First-principles data

Calculations on a defect pair of Ge at a substitutional site and Pt at a substitutional site in silicon (Si) (spin-polarized, total moment 1 μB at charge state +1 and 0 μB at charge state 0) with DFT (r2SCAN) (remark: the spin is unsure; the pair isn't bound at some charges; this method missed its lab check) yield a (0/+) level relative to the valence band maximum of 0.25 eV and a donor ionization energy (0/+) of 0.52 eV.
With r2SCAN+rVV10 with HSE06 band edges, we obtain for C on Al's site in Al4Sb3As (P-43m) (an ordered alloy) (remark: spin-orbit coupling matters here, and is left out; this method missed its lab check) a (0/+) level relative to the valence band maximum of 0.75 eV, a donor ionization energy (0/+) of 0.67 eV, an acceptor ionization energy (-/0) of 1.10 eV and a (-/0) level's depth below the conduction band minimum of 0.33 eV.
Calculations on a substitutional Li impurity at the Al site in YAl₃N₄ (Cm) (ordered alloy, Wyckoff position 2a, coordinated by 4 N at an average distance of 1.95 Å) with G₀W₀@r2SCAN + r2SCAN relaxation energies (remark: the host's gap may be too narrow; not converged with the cell's size; not checked against measurements) yield a (2-/0) level relative to the valence band maximum of 1.77 eV.
Calculations on Cr on Mo's site beside an adatom of H in free-standing monolayer 2H-MoTe2 with dielectric-dependent range-separated hybrid r2SCAN (remark: the defect holds the carrier little better than the perfect sheet does; the same atoms are lower as another defect; such values missed their lab check) yield a (2-/-) level relative to the valence band maximum of 1.84 eV, a (2-/-) level's depth below the conduction band minimum of 0.06 eV and a Fermi-level position of the -1/-2 charge-state transition, with the vacuum level as zero of -3.56 eV.
Calculations on an extra Ag atom in hydrogenated amorphous silicon nitride (SiN:H) with 20% H (mean over cells' lowest sites) with PBEsol on r2SCAN geometries (remark: not checked against measurements; the glass is a bond-switching model; the guest binds to a flaw of the glass in some cells; charge or spin leaves the guest in some cells; inside a band) yield a (+/2+) level relative to the valence band maximum of -0.53 eV.
With DD-r2SCAN, we obtain for a substitutional As impurity at the N site in aluminum nitride (AlN) (spin-polarized, total moment 1 μB at charge state +1 and 0 μB at charge state 0) a (0/+) level relative to the valence band maximum of 1.70 eV and a donor ionization energy (0/+) of 4.95 eV.
With hybrid DFT (HSE06), we obtain for interstitial Si in InAlP₂ (P-4m2) (remark: a lower state may be missing; a charge may not be stable; this method missed its lab check) a (2+/3+) level relative to the valence band maximum of 0.27 eV, a (2+/3+) level's depth below the conduction band minimum of 2.00 eV, an acceptor ionization energy (-/0) of 2.08 eV, a (-/0) level's depth below the conduction band minimum of 0.19 eV, a (2-/-) level relative to the valence band maximum of 2.11 eV and a (2-/-) level's depth below the conduction band minimum of 0.16 eV.
With DFT (r2SCAN), we obtain for interstitial Rh in gallium arsenide (GaAs) (spin-polarized, total moment 2 μB at charge state +1 and 1 μB at charge state 0) (remark: this method missed its lab check) a (0/+) level relative to the valence band maximum of 0.59 eV and a donor ionization energy (0/+) of 0.37 eV.